DFT results

When a Si_Ge center in hexagonal Co6BGe2 [P-62m] (1 in 6) is calculated with r2SCAN meta-GGA, the a is 6.305 angstrom, the c-axis lattice parameter is 2.755 angstrom, the mean dopant-site bond length (CN = 11) is 2.442 angstrom and the volumetric strain based on volume per atom is -0.990 %.